Computed values

With HSE06, we obtain for H interstitial in amorphous In₂O₃ (sample #7 (180 atoms), Fermi level at the CBM, relative to ½H₂) (remark: a learned potential made the glass; not checked against measurements) a lowest defect formation energy over all sites, charge state +1 of -1.53 eV.
With HISS, we obtain for H interstitial in amorphous In-Sn-O (In:Sn = 5:1) (sample #6 (155 atoms), Fermi level at the CBM, relative to ½H₂) (remark: a learned potential made the glass; not checked against measurements; includes a lasting rearrangement of the glass) a ΔE_f of OH adjacent to two trapped electrons at its lowest-energy site (q = -1) of 0.61 eV.
Calculations on H interstitial in amorphous In-W-O (In:W = 14:1) (sample #2 (156 atoms), Fermi level at the CBM, relative to ½H₂) with HSE06 (relaxed in HSE06) (remark: a learned potential made the glass; not checked against measurements; includes a lasting rearrangement of the glass) yield a ΔE_f of OH adjacent to two trapped electrons at its lowest-energy site (q = -1) of 0.09 eV.
Calculations on H_i in a-In-Sn-Zn-O (In:Sn:Zn = 3:1:2) (averaged over samples, E_F at the CBM, relative to ½H₂) with HSE06 (relaxed in HSE06) (remark: a learned potential made the glass; not checked against measurements) yield a lowest defect formation energy over all sites, charge state +1 of -1.30 eV and a formation energy at the most stable site in charge state -1 (hydride only at charge -1) of 1.06 eV.
With DD-PBE0, we obtain for H interstitial in amorphous Sn-Zn-O (Sn:Zn = 1:2) (sample #2 (154 atoms), Fermi level at the CBM, relative to ½H₂) (remark: a learned potential made the glass; not checked against measurements) a formation energy at the most stable site in charge state -1 (hydride only at charge -1) of -0.23 eV and a ΔE_f of OH adjacent to two trapped electrons at its lowest-energy site (q = -1) of -1.00 eV.
With HSE06, we obtain for H interstitial in amorphous In-Sn-O (In:Sn = 9:1) (sample #4 (153 atoms), Fermi level at the CBM, relative to ½H₂) (remark: a learned potential made the glass; not checked against measurements) a lowest defect formation energy over all sites, charge state +1 of -1.40 eV and a formation energy at the most stable site in charge state -1 (hydride only at charge -1) of 1.32 eV.
Calculations on interstitial H in amorphous In-Si-Zn oxide (In:Si:Zn = 3:1:2) (145-atom sample no. 1, Fermi level at the conduction band minimum, against ½H2) with HSE06 (relaxed in HSE06) (remark: a learned potential made the glass; not checked against measurements; includes a lasting rearrangement of the glass) yield a ΔE_f of OH adjacent to two trapped electrons at its lowest-energy site (q = -1) of 0.40 eV.
With HISS, we obtain for vacant O site in amorphous In–Ga–Zn oxide (In:Ga:Zn = 4:1:1) (sample #2 (174 atoms), Fermi level at the CBM, relative to ½O₂) (remark: a learned potential made the glass; not checked against measurements; corrected for the glass's own relaxation) a lowest defect formation energy over all sites, charge state +2 of 2.64 eV.
With HSE06, we obtain for vacant O site in amorphous In–Ga–Zn oxide (In:Ga:Zn = 5:1:3) (sample #2 (168 atoms), Fermi level at the CBM, relative to ½O₂) (remark: a learned potential made the glass; not checked against measurements) a lowest defect formation energy over all sites, charge state +2 of 1.14 eV.
Calculations on vacant O site in amorphous In–Ga–Zn oxide (In:Ga:Zn = 3:2:1) (sample #6 (174 atoms), Fermi level at the CBM, relative to ½O₂) with HISS (remark: a learned potential made the glass; not checked against measurements) yield a lowest defect formation energy over all sites, charge state +2 of 2.37 eV.
Calculations on H interstitial in amorphous In-Si-O (In:Si = 14:1) (sample #3 (152 atoms), Fermi level at the CBM, relative to ½H₂) with DD-PBE0 (remark: a learned potential made the glass; not checked against measurements; includes a lasting rearrangement of the glass) yield a ΔE_f of OH adjacent to two trapped electrons at its lowest-energy site (q = -1) of -0.03 eV.
With r2SCAN, we obtain for H interstitial in amorphous In-Si-O (In:Si = 5:1) (sample #1 (155 atoms), Fermi level at the CBM, relative to ½H₂) (remark: a learned potential made the glass; not checked against measurements; the trap may ionise in a larger cell; includes a lasting rearrangement of the glass) a ΔE_f of OH adjacent to two trapped electrons at its lowest-energy site (q = -1) of 0.30 eV.